First-principles data

Q: What does PBEsol ΔSCF on r2SCAN+rVV10 geometries give for a surface Ru atom (bonded to 9 Ru, and to 2 C of the adsorbate; level with the adsorbate-free surface's top heavy atom) beside reacted PhSH (split into C6H5S (on Ru) and H (on Ru)) on bare Ru(0001) (coverage 0.99 per nm²) (remark: its lab check passed, but had no case like this; other products may be lower)?
A: The Ru 3d5/2 core-electron binding energy (CEBE) from EF on a scale anchored to one measured line is 279.78 eV and the Ru 3d5/2 binding energy shift relative to the substrate peak is -0.22 eV.

Q: What does HSE give for the Oᵢ-Se_Si associate in diamond cubic elemental silicon (total magnetic moment 1 μB for q = +1 and 0 μB for q = 0)?
A: The ε(+/0) − Ev is 0.96 eV and the donor ionization energy (+/0) is 0.18 eV.

Q: What does r²SCAN give for an O atom (bonded to 2 In and 1 Zn; 3.57 Å from the defect) at interstitial H (charge -1; as H on metal; nearest metals In at 1.8 Å, Ga at 3.0 Å, Ga at 3.0 Å, In at 3.0 Å and Zn at 3.1 Å) in a-InGaZnO₄ at a low density of 4.75 g/cm³ (remark: such values missed their lab check; a learned potential made the glass; usually not the lowest form at this charge)?
A: The ¹⁷O QCC (C_Q) is 4.51 MHz and the asymmetry ηQ of the quadrupole coupling tensor is 0.86.

Q: What does rev-vdW-DF2//r2SCAN+rVV10 give for the reaction RuO2(OH)(μ-O)* + H2 → RuHO2(μ-O)* + H2O on methylated amorphous SiO2 (a model of SiOCH), with 2.8 Si-CH3 and 1.4 OH per nm², carrying the product of C-H* + RuO4 → C-(RuO4·H)* (1.45 nm² cell) (remark: not checked against measurements; one patch of a glass that a learned potential made; the gaseous product is hardly bound there; the slab may have a lower form)?
A: The energy change of reaction from isolated reactants to adsorbed products is 0.30 eV.

Q: What does optB88-vdW//rev-vdW-DF2 give for CF₂CCHCCF adspecies on the Al termination of CuAl₂(001) (theta phase) (remark: the same calculation in rev-vdW-DF2 missed its lab check)?
A: The adsorption energy, with more negative values meaning stronger binding is -4.67 eV and the ΔE_form with HF, CH₄ and H₂ gases as the energy reference is 7.82 eV.

Task: estimate the rev-vdW-DF2 result for SiH3SiH adsorbed on Si-terminated C49-TiSi2(021) (axes a < c < b).
Answer: d_min(Si_ads-Si_surf) 2.38 Å, shortest adsorbate-to-substrate Si–Ti bond distance 2.73 Å, shortest adsorbate-to-substrate H–Ti bond distance 1.86 Å, length of the longest Si-H bond within the adsorbed species 1.67 Å and r(Si–Si) within the adsorbate 2.42 Å

Task: estimate the GGA-PBEsol result for F interstitial at the 1/2⟨111⟩ screw dislocation in molybdenum (Im-3m) (dislocation with b = 1/2⟨111⟩ lying along ⟨111⟩, defect–image distance 8.1 Å along the line).
Answer: shortest interatomic distance to F in the bulk crystal 2.02 Å and Löwdin atomic charge on F (bulk) -0.32 e

Q: What does r²SCAN give for gallium interstitial migration in wurtzite aluminium nitride (P6₃mc) (path: the lowest for long-range travel within one plane, charge +3) (remark: a rival form or path lies close; not checked against measurements)?
A: The pressure derivative of the migration barrier, dE_m/dP is 5.6 Å3, the dE_m/dε for in-plane biaxial strain, (001) plane (ε > 0 in tension) is -35 meV/%, the (∂Em/∂ε)_min over orientations, uniaxial stress along [100], tension positive is -33 meV/% and the (∂Em/∂ε)_max over orientations, uniaxial stress along [100], tension positive is 20 meV/%.

Task: estimate the HSE result for F on O's site in amorphous In-Ga-Zn oxide (In:Ga:Zn = 2:2:1) (at an O site originally bonded to Zn at 1.98 Å, Zn at 1.99 Å, In at 2.13 Å, In at 2.33 Å, Fermi level at the conduction band minimum, against ½F2 and ½O2) (remark: a learned potential made the glass; not checked against measurements; one site in one model).
Answer: E^f (q = +1) -1.02 eV and E^f (q = -1) -0.33 eV

Q: What does r²SCAN give for a Ga atom (neighbours O at 1.84, 1.85 and 1.85 Å; H at 1.54 Å; nearest metal Zn at 2.90 Å; 1.54 Å from the defect) at an O vacancy holding one H (charge -1; as H on metal; the missing O was bonded to 1 In and 2 Ga; nearest metals Ga at 1.5 Å, In at 1.6 Å, Ga at 2.3 Å, Ga at 3.3 Å and Zn at 3.6 Å) in amorphous In-Ga-Zn oxide (In:Ga:Zn = 1:4:1) (remark: such values missed their lab check; a learned potential made the glass; metals trap two of the electrons, and in HSE06 such forms are almost never as stable as charge +1)?
A: The ⁷¹Ga QCC (C_Q) is 23.7 MHz and the asymmetry ηQ of the quadrupole coupling tensor is 0.89.